Relaxed structures from a DFT study of Al on Ta's site at the 1/2⟨111⟩ 71° mixed dislocation in Ta (Im-3m)

They can include metastable forms and reference structures, such as a clean host or a free molecule. Learned potentials proposed many of the starting structures, and made any amorphous part.

The defect in the dipole's cell (AlTa413), relaxed in PBEsol with the first 225 atoms held:
414
Lattice="30.8487 0 -0.4737 1.2608 27.9065 0.4453 0 0 8.5265" pbc="T T T"
Ta 18.21 3.347 -0.18
Ta 26.488 3.178 -0.105
Ta 22.396 5.496 -0.124
Ta 30.56 5.538 -0.113
Ta 26.447 7.771 -0.126
Ta 18.468 7.927 -0.065
Ta 14.782 10.532 0.032
Ta 14.874 15.332 0.028
Ta 7.152 10.682 0.148
Ta 10.999 13.112 0.087
Ta 3.541 8.005 0.234
Ta 10.897 8.396 0.165
Ta 4.018 3.467 0.433
Ta 8.194 5.916 0.442
Ta 8.321 1.388 0.553
Ta 16.731 1.161 0.71
Ta 12.544 3.618 0.685
Ta 20.988 3.244 0.791
Ta 25.112 5.465 0.83
Ta 16.938 5.655 0.817
Ta 29.119 7.811 0.797
Ta 29.246 3.231 0.864
Ta 21.11 7.844 0.857
Ta 17.312 10.373 0.935
Ta 13.34 8.198 1.018
Ta 13.573 13.009 0.996
Ta 13.613 17.757 0.997
Ta 9.647 20.142 1.04
Ta 13.698 22.417 1.038
Ta 9.606 24.735 1.019
Ta 5.402 26.893 0.951
Ta 6.077 8.172 1.098
Ta 9.707 10.812 1.052
Ta 9.69 15.467 1.05
Ta 13.751 26.983 1.077
Ta 2.459 5.63 1.303
Ta 2.677 1.157 1.415
Ta 6.875 3.611 1.431
Ta 11.108 1.388 1.567
Ta 19.551 1.027 1.691
Ta 15.388 3.482 1.689
Ta 11.217 5.923 1.664
Ta 23.741 3.183 1.763
Ta 27.831 5.48 1.782
Ta 19.676 5.563 1.765
Ta 23.771 7.785 1.788
Ta 19.88 10.25 1.843
Ta 15.867 8.04 1.885
Ta 8.526 8.387 1.937
Ta 16.119 12.861 1.906
Ta 16.213 17.662 1.913
Ta 8.203 26.988 1.936
Ta 12.26 10.707 1.957
Ta 8.401 13.1 2.016
Ta 12.291 15.434 1.957
Ta 8.356 17.796 2.011
Ta 12.322 20.127 1.968
Ta 16.417 22.349 1.992
Ta 8.263 22.433 1.974
Ta 12.353 24.729 1.994
Ta 4.626 10.489 2.079
Ta 16.543 26.885 2.065
Ta 0.925 7.888 2.187
Ta 1.184 3.33 2.306
Ta 5.258 5.752 2.266
Ta 5.515 1.293 2.397
Ta 9.711 3.66 2.478
Ta 13.907 1.295 2.568
Ta 26.488 3.178 2.737
Ta 18.21 3.347 2.662
Ta 22.396 5.496 2.718
Ta 30.56 5.538 2.73
Ta 14.147 5.773 2.69
Ta 26.447 7.771 2.716
Ta 18.468 7.927 2.778
Ta 14.782 10.532 2.874
Ta 10.998 13.112 2.929
Ta 14.874 15.332 2.871
Ta 10.988 17.809 2.925
Ta 14.983 20.069 2.899
Ta 10.982 22.448 2.926
Ta 6.848 24.683 2.892
Ta 10.978 27.022 2.926
Ta 10.897 8.396 3.007
Ta 7.152 10.682 2.99
Ta 15.106 24.668 2.965
Ta 3.541 8.005 3.076
Ta 4.018 3.467 3.275
Ta 8.194 5.916 3.284
Ta 8.321 1.388 3.396
Ta 12.544 3.618 3.527
Ta 16.731 1.161 3.552
Ta 20.988 3.244 3.633
Ta 29.119 7.81 3.639
Ta 29.246 3.231 3.706
Ta 25.112 5.465 3.672
Ta 16.938 5.655 3.659
Ta 21.11 7.844 3.699
Ta 17.312 10.373 3.777
Ta 13.573 13.009 3.838
Ta 13.613 17.757 3.839
Ta 5.402 26.893 3.793
Ta 6.078 8.172 3.94
Ta 13.341 8.199 3.86
Ta 9.707 10.812 3.894
Ta 9.69 15.466 3.893
Ta 9.647 20.142 3.882
Ta 13.698 22.417 3.88
Ta 9.606 24.735 3.861
Ta 13.751 26.983 3.919
Ta 2.459 5.63 4.145
Ta 2.677 1.157 4.257
Ta 6.875 3.611 4.273
Ta 11.108 1.388 4.409
Ta 19.551 1.027 4.533
Ta 15.388 3.482 4.531
Ta 11.216 5.923 4.506
Ta 23.74 3.183 4.605
Ta 27.831 5.48 4.624
Ta 19.676 5.563 4.607
Ta 23.771 7.785 4.63
Ta 15.867 8.04 4.727
Ta 19.88 10.25 4.685
Ta 16.119 12.861 4.748
Ta 8.527 8.387 4.779
Ta 12.26 10.707 4.799
Ta 12.291 15.434 4.799
Ta 16.213 17.662 4.755
Ta 12.322 20.127 4.81
Ta 16.417 22.349 4.834
Ta 8.263 22.433 4.816
Ta 12.353 24.729 4.836
Ta 8.203 26.988 4.778
Ta 4.626 10.489 4.921
Ta 8.401 13.1 4.858
Ta 8.356 17.796 4.853
Ta 16.543 26.885 4.907
Ta 0.925 7.888 5.029
Ta 1.184 3.33 5.148
Ta 5.258 5.752 5.108
Ta 5.515 1.293 5.239
Ta 9.711 3.66 5.32
Ta 13.907 1.295 5.41
Ta 18.21 3.347 5.504
Ta 14.147 5.773 5.532
Ta 26.488 3.178 5.58
Ta 22.396 5.496 5.561
Ta 30.56 5.538 5.572
Ta 26.447 7.771 5.558
Ta 18.468 7.927 5.62
Ta 14.782 10.532 5.716
Ta 14.874 15.332 5.713
Ta 14.984 20.069 5.741
Ta 6.848 24.683 5.734
Ta 10.897 8.396 5.849
Ta 7.152 10.682 5.833
Ta 10.999 13.113 5.771
Ta 10.988 17.809 5.767
Ta 10.982 22.448 5.768
Ta 15.106 24.668 5.807
Ta 10.978 27.022 5.768
Ta 3.541 8.005 5.918
Ta 4.018 3.467 6.117
Ta 8.194 5.916 6.127
Ta 8.321 1.388 6.238
Ta 16.731 1.161 6.394
Ta 12.544 3.618 6.369
Ta 20.988 3.244 6.476
Ta 29.246 3.231 6.548
Ta 25.112 5.465 6.514
Ta 16.938 5.655 6.501
Ta 21.11 7.843 6.541
Ta 29.119 7.811 6.482
Ta 17.312 10.373 6.619
Ta 5.402 26.893 6.635
Ta 13.341 8.198 6.702
Ta 9.707 10.812 6.736
Ta 13.573 13.009 6.68
Ta 9.69 15.467 6.735
Ta 13.613 17.757 6.681
Ta 9.647 20.142 6.724
Ta 13.698 22.417 6.722
Ta 9.606 24.735 6.703
Ta 6.077 8.172 6.782
Ta 13.751 26.983 6.761
Ta 2.459 5.63 6.987
Ta 2.677 1.157 7.099
Ta 6.875 3.611 7.115
Ta 11.108 1.388 7.251
Ta 11.217 5.923 7.347
Ta 19.551 1.027 7.376
Ta 23.741 3.183 7.447
Ta 15.388 3.482 7.373
Ta 19.676 5.563 7.45
Ta 27.831 5.48 7.467
Ta 23.771 7.785 7.473
Ta 19.88 10.25 7.527
Ta 15.867 8.04 7.57
Ta 8.527 8.387 7.621
Ta 12.26 10.707 7.641
Ta 16.119 12.861 7.591
Ta 12.291 15.434 7.642
Ta 16.213 17.662 7.598
Ta 8.203 26.988 7.62
Ta 8.401 13.1 7.7
Ta 8.356 17.796 7.695
Ta 12.322 20.127 7.653
Ta 16.417 22.349 7.676
Ta 8.263 22.433 7.659
Ta 12.353 24.729 7.678
Ta 16.543 26.885 7.75
Ta 4.626 10.49 7.763
Ta 0.925 7.888 7.871
Ta 1.184 3.33 7.99
Ta 5.258 5.752 7.95
Ta 5.515 1.293 8.081
Ta 9.712 3.66 8.162
Ta 13.907 1.295 8.252
Ta 14.147 5.772 8.374
Ta 10.988 17.809 8.61
Ta 14.983 20.069 8.584
Ta 10.982 22.448 8.611
Ta 6.848 24.683 8.577
Ta 15.106 24.668 8.65
Ta 10.978 27.022 8.611
Ta 22.346 0.927 -0.166
Ta 30.351 10.194 -0.191
Ta 30.258 14.949 -0.196
Ta 22.48 10.158 -0.084
Ta 26.402 12.449 -0.138
Ta 22.527 14.917 -0.086
Ta 30.687 1.016 -0.035
Ta 18.663 12.716 -0.027
Ta 7.092 15.406 0.149
Ta 19.145 22.257 0.097
Ta 3.28 12.8 0.21
Ta 23.53 24.3 0.22
Ta 19.358 26.753 0.202
Ta 27.845 21.949 0.437
Ta 27.772 26.511 0.355
Ta 25.283 19.551 0.688
Ta 25.118 0.887 0.826
Ta 25.103 10.105 0.831
Ta 28.999 12.506 0.768
Ta 25.088 14.791 0.828
Ta 28.945 17.238 0.76
Ta 21.219 12.588 0.882
Ta 17.436 15.202 0.939
Ta 21.331 17.392 0.881
Ta 17.625 19.982 0.982
Ta 5.536 22.377 1.029
Ta 1.217 24.435 0.958
Ta 5.829 12.969 1.113
Ta 5.741 17.719 1.108
Ta 21.919 22.143 1.057
Ta 17.877 24.567 1.092
Ta 2.086 10.319 1.183
Ta 1.961 15.113 1.183
Ta 1.732 19.907 1.164
Ta 22.184 26.622 1.184
Ta 26.379 24.236 1.262
Ta 30.569 26.61 1.361
Ta 30.823 22.147 1.501
Ta 27.734 10.118 1.745
Ta 27.686 14.822 1.734
Ta 31.462 17.427 1.677
Ta 27.891 0.921 1.82
Ta 23.8 12.485 1.798
Ta 19.98 15.057 1.849
Ta 23.863 17.233 1.785
Ta 27.619 19.526 1.787
Ta 20.233 19.871 1.874
Ta 4.059 24.583 1.927
Ta 0.727 12.635 2.147
Ta 4.513 15.277 2.085
Ta 4.323 20.024 2.05
Ta 24.829 21.989 2.051
Ta 20.692 24.436 2.063
Ta 24.99 26.52 2.181
Ta 29.21 24.289 2.323
Ta 22.345 0.927 2.676
Ta 30.352 10.194 2.651
Ta 26.401 12.45 2.704
Ta 30.265 14.936 2.651
Ta 26.401 17.115 2.706
Ta 22.765 19.728 2.741
Ta 30.016 19.73 2.705
Ta 30.69 1.018 2.807
Ta 22.479 10.157 2.758
Ta 18.661 12.715 2.815
Ta 22.526 14.919 2.756
Ta 18.788 17.541 2.821
Ta 2.561 26.752 2.816
Ta 2.785 22.283 2.934
Ta 19.149 22.255 2.938
Ta 7.091 15.406 2.991
Ta 6.975 20.103 2.961
Ta 19.359 26.752 3.045
Ta 3.28 12.8 3.051
Ta 3.157 17.59 3.056
Ta 23.543 24.293 3.061
Ta 27.775 26.516 3.199
Ta 27.875 21.987 3.297
Ta 25.223 19.529 3.545
Ta 28.997 12.505 3.612
Ta 28.933 17.227 3.61
Ta 25.117 0.888 3.669
Ta 25.103 10.105 3.673
Ta 21.218 12.587 3.726
Ta 25.093 14.806 3.662
Ta 21.326 17.388 3.722
Ta 17.436 15.201 3.781
Ta 17.629 19.982 3.823
Ta 1.215 24.435 3.796
Ta 21.93 22.149 3.898
Ta 5.534 22.377 3.872
Ta 17.878 24.567 3.934
Ta 2.087 10.316 4.025
Ta 5.829 12.969 3.955
Ta 1.962 15.117 4.025
Ta 5.74 17.719 3.951
Ta 1.712 19.904 4.007
Ta 22.188 26.616 4.027
Ta 26.382 24.242 4.106
Ta 30.573 26.612 4.206
Ta 30.823 22.14 4.345
Ta 31.453 17.426 4.529
Ta 27.734 10.118 4.586
Ta 23.799 12.485 4.639
Ta 27.692 14.819 4.582
Ta 23.849 17.229 4.635
Ta 27.891 0.922 4.663
Ta 19.981 15.059 4.69
Ta 27.542 19.528 4.701
Ta 20.24 19.873 4.724
Ta 4.054 24.583 4.768
Ta 4.515 15.276 4.926
Ta 4.319 20.025 4.892
Ta 24.854 21.991 4.905
Ta 20.69 24.439 4.904
Ta 0.728 12.634 4.989
Ta 24.991 26.521 5.025
Ta 29.206 24.284 5.166
Ta 22.346 0.928 5.519
Ta 30.352 10.193 5.494
Ta 26.4 12.449 5.547
Ta 30.269 14.923 5.483
Ta 30.688 1.016 5.649
Ta 22.48 10.159 5.6
Ta 22.527 14.915 5.598
Ta 26.383 17.116 5.554
Ta 22.773 19.729 5.588
Ta 29.988 19.735 5.566
Ta 18.662 12.716 5.657
Ta 18.789 17.542 5.664
Ta 2.56 26.753 5.659
Ta 7.092 15.407 5.833
Ta 6.974 20.103 5.803
Ta 2.787 22.281 5.774
Ta 19.147 22.256 5.781
Ta 3.28 12.8 5.895
Ta 3.154 17.594 5.895
Ta 23.536 24.298 5.9
Ta 19.358 26.754 5.886
Ta 27.772 26.514 6.043
Ta 27.861 21.943 6.152
Ta 28.953 17.212 6.448
Ta 25.254 19.57 6.422
Ta 25.117 0.886 6.511
Ta 25.104 10.105 6.515
Ta 28.998 12.506 6.453
Ta 25.096 14.813 6.51
Ta 21.219 12.587 6.567
Ta 17.436 15.202 6.624
Ta 21.326 17.391 6.567
Ta 1.215 24.434 6.638
Ta 17.625 19.982 6.665
Ta 21.912 22.146 6.739
Ta 5.535 22.377 6.712
Ta 5.829 12.97 6.797
Ta 5.739 17.718 6.792
Ta 1.701 19.909 6.848
Ta 17.878 24.568 6.777
Ta 2.086 10.318 6.867
Ta 1.963 15.113 6.867
Ta 26.376 24.225 6.936
Ta 22.184 26.622 6.868
Ta 30.567 26.604 7.047
Ta 30.828 22.144 7.185
Ta 27.734 10.119 7.429
Ta 27.687 14.806 7.423
Ta 31.468 17.431 7.37
Ta 27.891 0.919 7.504
Ta 23.8 12.487 7.479
Ta 19.981 15.057 7.532
Ta 23.856 17.237 7.471
Al 27.626 19.434 7.505
Ta 20.232 19.876 7.565
Ta 4.054 24.582 7.611
Ta 4.326 20.026 7.729
Ta 24.769 22.022 7.742
Ta 20.69 24.438 7.746
Ta 0.728 12.636 7.835
Ta 4.515 15.276 7.769
Ta 24.991 26.517 7.864
Ta 29.193 24.267 8.012
Ta 26.39 17.104 8.391
Ta 22.79 19.729 8.431
Ta 30.043 19.749 8.391
Ta 18.79 17.542 8.506
Ta 2.56 26.752 8.501
Ta 6.977 20.103 8.646
Ta 2.794 22.285 8.617
Ta 3.162 17.589 8.736

The defect in the dipole's cell (AlTa413), relaxed in PBEsol with the first 225 atoms held:
414
Lattice="30.8487 0 -0.4737 1.2608 27.9065 0.4453 0 0 8.5265" pbc="T T T"
Ta 30.353 10.195 -0.191
Ta 22.396 5.496 -0.124
Ta 30.56 5.538 -0.113
Ta 26.447 7.771 -0.126
Ta 18.468 7.927 -0.065
Ta 22.48 10.155 -0.084
Ta 14.782 10.532 0.032
Ta 14.874 15.332 0.028
Ta 7.152 10.682 0.148
Ta 10.999 13.112 0.087
Ta 7.092 15.407 0.147
Ta 3.541 8.005 0.234
Ta 10.897 8.396 0.165
Ta 3.28 12.8 0.208
Ta 4.018 3.467 0.433
Ta 8.194 5.916 0.442
Ta 8.321 1.388 0.553
Ta 12.544 3.618 0.685
Ta 25.112 5.465 0.83
Ta 16.938 5.655 0.817
Ta 29.119 7.811 0.797
Ta 25.105 10.104 0.831
Ta 21.11 7.844 0.857
Ta 17.312 10.373 0.935
Ta 13.34 8.198 1.018
Ta 13.573 13.009 0.996
Ta 13.613 17.757 0.997
Ta 9.647 20.142 1.04
Ta 5.534 22.376 1.026
Ta 9.606 24.735 1.019
Ta 5.402 26.893 0.951
Ta 6.077 8.172 1.098
Ta 9.707 10.812 1.052
Ta 5.829 12.969 1.112
Ta 9.69 15.467 1.05
Ta 5.74 17.719 1.105
Ta 13.751 26.983 1.077
Ta 2.086 10.318 1.183
Ta 2.459 5.63 1.303
Ta 2.677 1.157 1.415
Ta 6.875 3.611 1.431
Ta 11.108 1.388 1.567
Ta 15.388 3.482 1.689
Ta 11.217 5.923 1.664
Ta 27.736 10.117 1.745
Ta 27.831 5.48 1.782
Ta 19.676 5.563 1.765
Ta 23.771 7.785 1.788
Ta 19.88 10.25 1.843
Ta 15.867 8.04 1.885
Ta 8.526 8.387 1.937
Ta 16.119 12.861 1.906
Ta 8.203 26.988 1.936
Ta 12.26 10.707 1.957
Ta 8.401 13.1 2.016
Ta 12.291 15.434 1.957
Ta 8.356 17.796 2.011
Ta 12.322 20.127 1.968
Ta 8.263 22.433 1.974
Ta 12.353 24.729 1.994
Ta 4.626 10.489 2.079
Ta 0.728 12.636 2.148
Ta 4.515 15.278 2.082
Ta 0.925 7.888 2.187
Ta 1.184 3.33 2.306
Ta 5.258 5.752 2.266
Ta 5.515 1.293 2.397
Ta 9.711 3.66 2.478
Ta 13.907 1.295 2.568
Ta 22.396 5.496 2.718
Ta 30.56 5.538 2.73
Ta 14.147 5.773 2.69
Ta 26.447 7.771 2.716
Ta 30.353 10.195 2.651
Ta 18.468 7.927 2.778
Ta 22.48 10.155 2.758
Ta 14.782 10.532 2.874
Ta 10.998 13.112 2.929
Ta 14.874 15.332 2.871
Ta 10.988 17.809 2.925
Ta 10.982 22.448 2.926
Ta 6.848 24.683 2.892
Ta 10.978 27.022 2.926
Ta 10.897 8.396 3.007
Ta 7.152 10.682 2.99
Ta 7.092 15.407 2.989
Ta 6.974 20.103 2.959
Ta 3.541 8.005 3.076
Ta 3.28 12.8 3.051
Ta 4.018 3.467 3.275
Ta 8.194 5.916 3.284
Ta 8.321 1.388 3.396
Ta 12.544 3.618 3.527
Ta 29.119 7.81 3.639
Ta 25.112 5.465 3.672
Ta 16.938 5.655 3.659
Ta 21.11 7.844 3.699
Ta 25.105 10.104 3.673
Ta 17.312 10.373 3.777
Ta 13.573 13.009 3.838
Ta 13.613 17.757 3.839
Ta 5.402 26.893 3.793
Ta 6.078 8.172 3.94
Ta 13.341 8.199 3.86
Ta 9.707 10.812 3.894
Ta 9.69 15.466 3.893
Ta 5.74 17.719 3.947
Ta 9.647 20.142 3.882
Ta 5.534 22.376 3.869
Ta 9.606 24.735 3.861
Ta 13.751 26.983 3.919
Ta 2.086 10.318 4.026
Ta 5.829 12.969 3.954
Ta 2.459 5.63 4.145
Ta 2.677 1.157 4.257
Ta 6.875 3.611 4.273
Ta 11.108 1.388 4.409
Ta 15.388 3.482 4.531
Ta 11.216 5.923 4.506
Ta 27.831 5.48 4.624
Ta 19.676 5.563 4.607
Ta 23.771 7.785 4.63
Ta 27.736 10.117 4.587
Ta 15.867 8.04 4.727
Ta 19.88 10.25 4.685
Ta 16.119 12.861 4.748
Ta 8.527 8.387 4.779
Ta 12.26 10.707 4.799
Ta 12.291 15.434 4.799
Ta 12.322 20.127 4.81
Ta 8.263 22.433 4.816
Ta 12.353 24.729 4.836
Ta 8.203 26.988 4.778
Ta 4.626 10.489 4.921
Ta 8.401 13.1 4.858
Ta 4.515 15.278 4.924
Ta 8.356 17.796 4.853
Ta 0.925 7.888 5.029
Ta 0.728 12.636 4.99
Ta 1.184 3.33 5.148
Ta 5.258 5.752 5.108
Ta 5.515 1.293 5.239
Ta 9.711 3.66 5.32
Ta 13.907 1.295 5.41
Ta 14.147 5.773 5.532
Ta 30.353 10.195 5.493
Ta 22.396 5.496 5.561
Ta 30.56 5.538 5.572
Ta 26.447 7.771 5.558
Ta 18.468 7.927 5.62
Ta 22.48 10.155 5.601
Ta 14.782 10.532 5.716
Ta 14.874 15.332 5.713
Ta 6.848 24.683 5.734
Ta 10.897 8.396 5.849
Ta 7.152 10.682 5.833
Ta 10.999 13.113 5.771
Ta 7.092 15.407 5.831
Ta 10.988 17.809 5.767
Ta 6.974 20.103 5.801
Ta 10.982 22.448 5.768
Ta 10.978 27.022 5.768
Ta 3.541 8.005 5.918
Ta 3.28 12.8 5.893
Ta 4.018 3.467 6.117
Ta 8.194 5.916 6.127
Ta 8.321 1.388 6.238
Ta 12.544 3.618 6.369
Ta 25.112 5.465 6.514
Ta 16.938 5.655 6.501
Ta 21.11 7.843 6.541
Ta 29.119 7.811 6.482
Ta 25.105 10.104 6.515
Ta 17.312 10.373 6.619
Ta 5.402 26.893 6.635
Ta 13.341 8.198 6.702
Ta 9.707 10.812 6.736
Ta 13.573 13.009 6.68
Ta 9.69 15.467 6.735
Ta 13.613 17.757 6.681
Ta 9.647 20.142 6.724
Ta 5.534 22.376 6.711
Ta 9.606 24.735 6.703
Ta 6.077 8.172 6.782
Ta 5.829 12.969 6.796
Ta 5.74 17.719 6.789
Ta 13.751 26.983 6.761
Ta 2.086 10.318 6.868
Ta 2.459 5.63 6.987
Ta 2.677 1.157 7.099
Ta 6.875 3.611 7.115
Ta 11.108 1.388 7.251
Ta 11.217 5.923 7.347
Ta 15.388 3.482 7.373
Ta 19.676 5.563 7.45
Ta 27.736 10.117 7.43
Ta 27.831 5.48 7.467
Ta 23.771 7.785 7.473
Ta 19.88 10.25 7.527
Ta 15.867 8.04 7.57
Ta 8.527 8.387 7.621
Ta 12.26 10.707 7.641
Ta 16.119 12.861 7.591
Ta 12.291 15.434 7.642
Ta 8.203 26.988 7.62
Ta 8.401 13.1 7.7
Ta 8.356 17.796 7.695
Ta 12.322 20.127 7.653
Ta 8.263 22.433 7.659
Ta 12.353 24.729 7.678
Ta 4.626 10.49 7.763
Ta 0.728 12.636 7.832
Ta 4.515 15.278 7.767
Ta 0.925 7.888 7.871
Ta 1.184 3.33 7.99
Ta 5.258 5.752 7.95
Ta 5.515 1.293 8.081
Ta 9.712 3.66 8.162
Ta 13.907 1.295 8.252
Ta 14.147 5.772 8.374
Ta 10.988 17.809 8.61
Ta 6.974 20.103 8.643
Ta 10.982 22.448 8.611
Ta 6.848 24.683 8.577
Ta 10.978 27.022 8.611
Ta 22.343 0.934 -0.157
Ta 18.209 3.347 -0.177
Ta 30.261 14.943 -0.198
Ta 26.487 3.177 -0.105
Ta 26.401 12.453 -0.136
Ta 22.525 14.909 -0.088
Ta 30.69 1.02 -0.036
Ta 18.661 12.71 -0.027
Ta 19.158 22.251 0.098
Ta 19.361 26.749 0.208
Ta 23.523 24.35 0.28
Ta 27.764 26.51 0.36
Ta 27.967 21.992 0.489
Ta 16.729 1.162 0.712
Ta 25.115 0.889 0.832
Ta 20.988 3.245 0.793
Ta 28.999 12.508 0.768
Ta 25.095 14.815 0.827
Ta 28.939 17.229 0.763
Ta 25.193 19.572 0.767
Ta 29.245 3.229 0.863
Ta 21.221 12.58 0.884
Ta 17.431 15.195 0.939
Ta 21.309 17.374 0.878
Ta 17.621 19.983 0.975
Ta 13.697 22.417 1.038
Ta 1.231 24.449 0.953
Ta 1.702 19.906 1.148
Ta 21.947 22.139 1.076
Ta 17.887 24.562 1.099
Ta 1.963 15.114 1.179
Ta 22.171 26.631 1.207
Ta 26.374 24.239 1.269
Ta 30.577 26.618 1.359
Ta 30.855 22.159 1.493
Ta 19.551 1.029 1.698
Ta 27.688 14.817 1.742
Ta 31.464 17.425 1.677
Ta 27.891 0.923 1.819
Ta 23.74 3.183 1.765
Ta 23.803 12.483 1.796
Ta 19.975 15.047 1.848
Ta 23.837 17.222 1.784
Ta 27.552 19.521 1.813
Ta 16.212 17.661 1.912
Ta 20.223 19.864 1.865
Ta 4.062 24.584 1.924
Ta 4.319 20.024 2.042
Ta 16.416 22.349 1.991
Ta 20.707 24.429 2.078
Ta 16.544 26.883 2.068
Ta 24.878 22.015 2.159
Ta 24.988 26.516 2.194
Ta 29.215 24.292 2.321
Ta 30.26 14.945 2.644
Ta 22.348 0.926 2.687
Ta 26.488 3.177 2.737
Ta 18.209 3.348 2.665
Ta 26.402 12.45 2.707
Ta 26.384 17.115 2.712
Ta 22.748 19.705 2.712
Ta 30.002 19.743 2.652
Ta 30.691 1.021 2.806
Ta 18.661 12.711 2.815
Ta 22.523 14.904 2.751
Ta 18.777 17.533 2.815
Ta 2.567 26.756 2.816
Ta 14.982 20.069 2.899
Ta 19.158 22.25 2.943
Ta 2.791 22.282 2.926
Ta 3.156 17.595 3.045
Ta 15.107 24.667 2.967
Ta 23.544 24.291 3.107
Ta 19.361 26.747 3.052
Ta 27.781 26.528 3.208
Ta 27.884 21.99 3.325
Ta 16.731 1.16 3.555
Ta 20.988 3.242 3.637
Ta 28.999 12.508 3.61
Ta 28.936 17.229 3.609
Ta 25.183 19.545 3.61
Ta 25.113 0.885 3.673
Ta 29.246 3.231 3.707
Ta 21.221 12.577 3.726
Ta 25.095 14.811 3.672
Ta 21.308 17.366 3.721
Ta 17.431 15.196 3.781
Ta 17.623 19.98 3.818
Ta 1.23 24.445 3.794
Ta 21.963 22.113 3.914
Ta 13.697 22.417 3.88
Ta 17.891 24.559 3.943
Ta 1.962 15.114 4.021
Ta 1.699 19.908 3.989
Ta 22.182 26.619 4.039
Ta 26.386 24.24 4.118
Ta 30.58 26.617 4.202
Ta 30.841 22.16 4.33
Ta 19.552 1.022 4.541
Ta 31.462 17.426 4.518
Ta 23.741 3.182 4.607
Ta 23.804 12.483 4.639
Ta 27.688 14.819 4.586
Ta 23.837 17.203 4.629
Ta 27.889 0.925 4.662
Ta 19.974 15.04 4.688
Ta 27.55 19.524 4.675
Ta 20.215 19.862 4.708
Ta 16.211 17.66 4.754
Ta 16.417 22.349 4.833
Ta 4.062 24.584 4.767
Ta 4.318 20.024 4.883
Ta 20.722 24.412 4.929
Ta 16.546 26.882 4.909
Ta 24.866 22.011 4.957
Ta 24.988 26.509 5.045
Ta 29.219 24.302 5.17
Ta 22.345 0.926 5.529
Ta 18.211 3.345 5.507
Ta 26.402 12.451 5.549
Ta 30.26 14.943 5.487
Ta 22.733 19.658 5.542
Ta 30.009 19.745 5.491
Ta 30.692 1.022 5.648
Ta 26.488 3.178 5.58
Ta 22.522 14.904 5.596
Ta 26.376 17.125 5.557
Ta 18.661 12.71 5.658
Ta 18.775 17.53 5.658
Ta 14.981 20.068 5.741
Ta 2.568 26.757 5.657
Ta 19.146 22.248 5.781
Ta 2.789 22.282 5.769
Ta 15.108 24.667 5.809
Ta 3.155 17.595 5.887
Ta 19.366 26.744 5.895
Ta 23.565 24.284 5.957
Ta 27.785 26.538 6.04
Ta 27.944 21.995 6.161
Ta 16.732 1.159 6.396
Ta 28.937 17.228 6.447
Ta 25.116 0.894 6.517
Ta 20.989 3.243 6.478
Ta 29.246 3.232 6.548
Ta 28.998 12.508 6.453
Ta 25.095 14.812 6.514
Ta 25.171 19.61 6.474
Ta 21.221 12.579 6.569
Ta 17.431 15.196 6.623
Ta 21.306 17.363 6.569
Ta 1.231 24.446 6.637
Ta 17.62 19.982 6.66
Ta 21.935 22.108 6.742
Ta 13.698 22.417 6.722
Ta 1.703 19.906 6.833
Ta 17.888 24.562 6.784
Ta 1.962 15.114 6.863
Ta 26.398 24.269 6.947
Ta 22.193 26.602 6.886
Ta 30.582 26.619 7.045
Ta 30.843 22.161 7.174
Ta 19.55 1.027 7.378
Ta 23.741 3.182 7.449
Ta 27.686 14.821 7.427
Ta 31.466 17.425 7.36
Ta 27.89 0.922 7.508
Ta 23.803 12.483 7.482
Ta 19.974 15.044 7.533
Ta 23.832 17.232 7.468
Ta 27.573 19.5 7.499
Ta 16.211 17.661 7.596
Ta 20.214 19.858 7.554
Ta 4.062 24.584 7.609
Ta 4.319 20.024 7.725
Ta 16.418 22.349 7.678
Al 24.835 22.069 7.846
Ta 20.713 24.42 7.767
Ta 16.544 26.884 7.752
Ta 24.989 26.521 7.88
Ta 29.221 24.298 8.005
Ta 30.009 19.747 8.337
Ta 26.376 17.13 8.398
Ta 22.743 19.723 8.385
Ta 18.776 17.532 8.502
Ta 2.569 26.758 8.5
Ta 14.982 20.069 8.583
Ta 2.79 22.283 8.609
Ta 3.156 17.594 8.729
Ta 15.106 24.668 8.651
